* hafnium nitride bromide (HfNBr), nanosheet, strained +2% along both in-plane axes: revTPSS IP 6.27 eV
* indium monosulfide (InS), nanosheet: DFT (LDA) IP 6.57 eV